{"compound": "intermetallic Fe₂Al", "space_group": "#164", "method": "PBEsol", "maximum on-site magnetic moment [Bohr magnetons]": 2.10, "saturation magnetization [T]": 1.36, "absolute DOS spin polarization at E_F [%]": 15, "lowest energy among non-FM spin configurations, referenced to FM [meV per magnetic atom]": 75}
{"compound": "K₂ReCl₂F₄", "space_group": "#12", "method": "r2SCAN", "maximum on-site magnetic moment [Bohr magnetons]": 1.43, "saturation magnetization [T]": 0.00, "lowest energy among non-FM spin configurations, referenced to FM [meV per magnetic atom]": -2}
{"compound": "LiCo₃Ni₄H₂ (lithium cobalt nickel hydride)", "space_group": "#164", "method": "r2SCAN", "remark": "the magnetic order is undecided", "maximum on-site magnetic moment [Bohr magnetons]": 2.02, "saturation magnetization [T]": 0.97, "absolute DOS spin polarization at E_F [%]": 64, "lowest energy among non-FM spin configurations, referenced to FM [meV per magnetic atom]": 0.0}
{"compound": "GdB₂C", "space_group": "#135", "method": "r2SCAN", "remark": "the magnetic order is undecided", "maximum on-site magnetic moment [Bohr magnetons]": 6.97, "saturation magnetization [T]": 0.00, "absolute DOS spin polarization at E_F [%]": 0.00, "lowest energy among non-FM spin configurations, referenced to FM [meV per magnetic atom]": -3}
{"compound": "Cr2AsP", "space_group": "Pmmn", "method": "r2SCAN", "maximum on-site magnetic moment [Bohr magnetons]": 2.66, "absolute DOS spin polarization at E_F [%]": 0.00}
{"compound": "Li₂AgF₆ (lithium silver fluoride)", "space_group": "#136", "method": "r2SCAN", "maximum on-site magnetic moment [Bohr magnetons]": 0.39, "saturation magnetization [T]": 0.00, "lowest energy among non-FM spin configurations, referenced to FM [meV per magnetic atom]": -26}
{"compound": "TaVCrB2", "space_group": "I4/m", "method": "r2SCAN", "maximum on-site magnetic moment [Bohr magnetons]": 0.55, "saturation magnetization [T]": 0.04, "absolute DOS spin polarization at E_F [%]": 35}
{"compound": "LaCo₂AlO₅ (lanthanum cobalt aluminum oxide)", "space_group": "#2", "method": "HSE06", "remark": "the magnetic order is undecided", "maximum on-site magnetic moment [Bohr magnetons]": 2.62, "saturation magnetization [T]": 0.00, "lowest energy among non-FM spin configurations, referenced to FM [meV per magnetic atom]": -36}
{"compound": "Ca₂Fe₂TaN₅ (calcium iron tantalum nitride)", "space_group": "#4", "method": "HSE06", "maximum on-site magnetic moment [Bohr magnetons]": 3.64, "saturation magnetization [T]": 0.00, "lowest energy among non-FM spin configurations, referenced to FM [meV per magnetic atom]": -293}
{"compound": "La₂NiFeO₆ (lanthanum nickel iron oxide)", "space_group": "#14", "method": "r2SCAN+U", "maximum on-site magnetic moment [Bohr magnetons]": 3.73, "saturation magnetization [T]": 0.59, "absolute DOS spin polarization at E_F [%]": 100, "lowest energy among non-FM spin configurations, referenced to FM [meV per magnetic atom]": 12}
{"compound": "intermetallic FeHgSn₂", "space_group": "#164", "method": "r2SCAN", "maximum on-site magnetic moment [Bohr magnetons]": 2.69, "saturation magnetization [T]": 0.00, "absolute DOS spin polarization at E_F [%]": 0.00, "lowest energy among non-FM spin configurations, referenced to FM [meV per magnetic atom]": -14}
{"compound": "La₂FeMoO₆ (lanthanum iron molybdenum oxide)", "space_group": "#14", "method": "HSE06", "maximum on-site magnetic moment [Bohr magnetons]": 4.05, "saturation magnetization [T]": 0.73}
{"compound": "K₃Ir₂O₆F₃", "space_group": "#167", "method": "r2SCAN", "maximum on-site magnetic moment [Bohr magnetons]": 0.89, "saturation magnetization [T]": 0.32}
{"compound": "CoInIrS₄ (cobalt indium iridium sulfide)", "space_group": "#13", "method": "r2SCAN+rVV10", "maximum on-site magnetic moment [Bohr magnetons]": 2.15, "saturation magnetization [T]": 0.00, "lowest energy among non-FM spin configurations, referenced to FM [meV per magnetic atom]": -97}
{"compound": "Co₅Ge (cobalt germanide)", "space_group": "#65", "method": "r2SCAN", "maximum on-site magnetic moment [Bohr magnetons]": 1.82, "saturation magnetization [T]": 1.46, "absolute DOS spin polarization at E_F [%]": 44, "lowest energy among non-FM spin configurations, referenced to FM [meV per magnetic atom]": 117}
{"compound": "C15 TiCo2", "space_group": "Fd-3m", "method": "r2SCAN", "maximum on-site magnetic moment [Bohr magnetons]": 1.54, "saturation magnetization [T]": 0.64, "absolute DOS spin polarization at E_F [%]": 18}
{"compound": "CrSn₃P₄ (chromium tin phosphide)", "space_group": "#123", "method": "r2SCAN+rVV10", "maximum on-site magnetic moment [Bohr magnetons]": 3.27, "saturation magnetization [T]": 0.00, "absolute DOS spin polarization at E_F [%]": 0.00, "lowest energy among non-FM spin configurations, referenced to FM [meV per magnetic atom]": -17}
{"compound": "Mo₄O₅ (molybdenum oxide)", "space_group": "#141", "method": "r2SCAN", "maximum on-site magnetic moment [Bohr magnetons]": 0.20, "saturation magnetization [T]": 0.00, "absolute DOS spin polarization at E_F [%]": 0.00, "lowest energy among non-FM spin configurations, referenced to FM [meV per magnetic atom]": -10}
{"compound": "La₃AgO₅ (lanthanum silver oxide)", "space_group": "#156", "method": "r2SCAN", "maximum on-site magnetic moment [Bohr magnetons]": 0.11, "saturation magnetization [T]": 0.01, "absolute DOS spin polarization at E_F [%]": 27, "lowest energy among non-FM spin configurations, referenced to FM [meV per magnetic atom]": 8}
{"compound": "Ni₃TiO₅ (nickel titanium oxide)", "space_group": "#143", "method": "r2SCAN+U", "remark": "the magnetic order is undecided", "maximum on-site magnetic moment [Bohr magnetons]": 1.67, "lowest energy among non-FM spin configurations, referenced to FM [meV per magnetic atom]": -75}
{"compound": "Cu₃CdMnSbO₆", "space_group": "#5", "method": "r2SCAN+U", "maximum on-site magnetic moment [Bohr magnetons]": 4.28, "saturation magnetization [T]": 0.00, "lowest energy among non-FM spin configurations, referenced to FM [meV per magnetic atom]": -1}
{"compound": "FeAlO3", "space_group": "P2/c", "expt.": "FeAlO3 (orthorhombic, Pna21): saturation moment per atom = 0.08 μB (powder, approximate, spontaneous magnetization per Fe)", "method": "r2SCAN+U", "maximum on-site magnetic moment [Bohr magnetons]": 3.88, "saturation magnetization [T]": 0.00, "lowest energy among non-FM spin configurations, referenced to FM [meV per magnetic atom]": -224.7}
{"compound": "AuCrS2", "space_group": "P63/mmc", "method": "r2SCAN", "maximum on-site magnetic moment [Bohr magnetons]": 2.74, "saturation magnetization [T]": 0.00, "lowest energy among non-FM spin configurations, referenced to FM [meV per magnetic atom]": -8}
{"compound": "YMn₃GaGe (yttrium manganese gallium germanide)", "space_group": "#187", "method": "r2SCAN", "maximum on-site magnetic moment [Bohr magnetons]": 3.54, "saturation magnetization [T]": 0.00, "absolute DOS spin polarization at E_F [%]": 0.00, "lowest energy among non-FM spin configurations, referenced to FM [meV per magnetic atom]": -31.3}
{"compound": "Ti₂VTeSe₄", "space_group": "#143", "method": "r2SCAN+rVV10", "remark": "the magnetic order is undecided", "maximum on-site magnetic moment [Bohr magnetons]": 2.08, "saturation magnetization [T]": 0.05, "absolute DOS spin polarization at E_F [%]": 11, "lowest energy among non-FM spin configurations, referenced to FM [meV per magnetic atom]": -18}
{"compound": "VAu4Sb3", "space_group": "Cmmm", "method": "r2SCAN+rVV10", "maximum on-site magnetic moment [Bohr magnetons]": 1.62, "saturation magnetization [T]": 0.00, "absolute DOS spin polarization at E_F [%]": 0.00, "lowest energy among non-FM spin configurations, referenced to FM [meV per magnetic atom]": -134.1}
{"compound": "Cu₂HfF₈ (copper hafnium fluoride)", "space_group": "#97", "method": "r2SCAN+U", "maximum on-site magnetic moment [Bohr magnetons]": 0.80, "saturation magnetization [T]": 0.00, "lowest energy among non-FM spin configurations, referenced to FM [meV per magnetic atom]": -1}
{"compound": "W4ON5", "space_group": "Cm", "method": "HSE06", "maximum on-site magnetic moment [Bohr magnetons]": 0.39, "saturation magnetization [T]": 0.00, "lowest energy among non-FM spin configurations, referenced to FM [meV per magnetic atom]": -0.9}
{"compound": "CaCoCrWSe₆", "space_group": "#1", "method": "r2SCAN", "remark": "the magnetic order is undecided", "maximum on-site magnetic moment [Bohr magnetons]": 2.83, "saturation magnetization [T]": 0.05, "lowest energy among non-FM spin configurations, referenced to FM [meV per magnetic atom]": -16}
{"compound": "intermetallic Mn₂Al₃", "space_group": "#139", "method": "r2SCAN+rVV10", "maximum on-site magnetic moment [Bohr magnetons]": 3.05, "saturation magnetization [T]": 0.00, "absolute DOS spin polarization at E_F [%]": 0.00, "lowest energy among non-FM spin configurations, referenced to FM [meV per magnetic atom]": -26}
{"compound": "Ni3HfO5", "space_group": "Pmn21", "method": "r2SCAN+U", "maximum on-site magnetic moment [Bohr magnetons]": 1.67, "saturation magnetization [T]": 0.00, "lowest energy among non-FM spin configurations, referenced to FM [meV per magnetic atom]": -13}
{"compound": "intermetallic FePdAl₂", "space_group": "#123", "method": "r2SCAN", "maximum on-site magnetic moment [Bohr magnetons]": 1.38, "saturation magnetization [T]": 0.00, "absolute DOS spin polarization at E_F [%]": 0.00, "lowest energy among non-FM spin configurations, referenced to FM [meV per magnetic atom]": -67}